{"compound": "ordered ZnSe0.25S0.75", "space_group": "P-43m, no. 215", "system": "Ru interstitial, ordered alloy", "method": "HSE06", "remark": "a lower state may be missing; this method missed its lab check on levels", "spectral width of the emission at T = 300 K (e⁻ capture, initial q = +2) [eV]": 0.40}
{"compound": "normal spinel magnesium aluminium oxide", "system": "Ta-on-Mg substitution", "method": "DD-RSH-CAM", "full width at half maximum of the emission band at 300 K for hole capture at charge +2 [eV]": 0.90}
{"compound": "Aurivillius-phase SrBi2Ta2O9", "space_group": "Cmc21", "system": "Ce on Sr's site", "method": "HSE06", "remark": "not checked against measurements", "spectral width of the emission at T = 300 K (e⁻ capture, initial q = +2) [eV]": 0.69}
{"compound": "ordered In0.5Al0.5P", "space_group": "P-4m2, no. 115", "system": "As-on-Al substitution", "method": "DD-RSH-CAM", "spectral width of the emission at T = 300 K (e⁻ capture, initial q = +1) [eV]": 0.26}
{"compound": "zirconium(IV) silicate (ZrSiO4)", "space_group": "I41/amd, no. 141", "system": "Re-on-Zr substitution", "method": "DD-RSH-CAM", "spectral width of the emission at T = 300 K (e⁻ capture, initial q = +1) [eV]": 0.93}
{"compound": "ordered Mg0.75Cd0.25Te", "space_group": "P-43m, no. 215", "system": "Er-on-Cd substitution, ordered alloy", "method": "DD-RSH-CAM", "remark": "a charge may not be stable; this method missed its lab check on levels", "full width at half maximum of the emission band at 300 K for hole capture at charge 0 [eV]": 0.48}
{"compound": "GaAlSb2", "space_group": "P-4m2", "system": "Rh on Al's site, an ordered alloy", "method": "HSE06", "remark": "a lower state may be missing", "full width at half maximum of the emission band at 300 K for hole capture at charge -1 [eV]": 0.20}
{"compound": "rhombohedral LaAlO3", "space_group": "R-3c", "system": "Rh on La's site", "method": "HSE06", "spectral width of the emission at T = 300 K (e⁻ capture, initial q = 0) [eV]": 0.83}
{"compound": "ordered Mg0.5Zn0.5Se", "space_group": "P-4m2, no. 115", "system": "Bi-on-Mg substitution, ordered alloy", "method": "DD-RSH-CAM", "remark": "a lower state may be missing", "full width at half maximum of the emission band at 300 K for hole capture at charge 0 [eV]": 0.49}
{"compound": "ordered In0.125Al0.875N", "space_group": "Cm, no. 8", "system": "Pd-on-Al substitution, ordered alloy, Wyckoff position 2a, coordinated by 4 N at an average distance of 1.91 Å", "method": "DD-RSH-CAM", "spectral width of the emission at T = 300 K (e⁻ capture, initial q = 0) [eV]": 0.52}
{"compound": "ordered Sc0.125Al0.875N", "space_group": "Cm, no. 8", "system": "Pb-on-Sc substitution, ordered alloy", "method": "HSE06", "remark": "a charge may not be stable; this method missed its lab check on levels", "full width at half maximum of the emission band at 300 K for hole capture at charge 0 [eV]": 0.65}
{"compound": "YAG (Y3Al5O12)", "space_group": "Ia-3d", "system": "Ce on Al's site, on the 16a site with 6 O neighbours at a mean 1.92 Å", "method": "HSE06", "remark": "not checked against measurements", "full width at half maximum of the emission band at 300 K for hole capture at charge 0 [eV]": 0.75}
{"compound": "Zn2SnO4", "space_group": "P4122", "system": "Ti on Zn's site, on the 4a site with 6 O neighbours at a mean 2.13 Å", "method": "DD-RSH-CAM", "remark": "this method missed its lab check on levels", "full width at half maximum of the emission band at 300 K for hole capture at charge +1 [eV]": 0.73}
{"compound": "rhombohedral barium metatitanate", "space_group": "R3m, no. 160", "system": "Ru-on-Ti substitution", "method": "DD-RSH-CAM", "spectral width of the emission at T = 300 K (e⁻ capture, initial q = +1) [eV]": 0.70}
{"compound": "Al7 B1 N8", "space_group": "Cm, no. 8", "system": "Mn-on-B substitution, ordered alloy", "method": "DD-RSH-CAM", "remark": "this method missed its lab check on levels", "spectral width of the emission at T = 300 K (e⁻ capture, initial q = 0) [eV]": 0.67}
{"compound": "ordered Mg0.5Zn0.5O", "space_group": "Pmc21, no. 26", "system": "Na-on-Zn substitution, ordered alloy", "method": "HSE06", "remark": "not checked against measurements", "spectral width of the emission at T = 300 K (e⁻ capture, initial q = 0) [eV]": 0.60}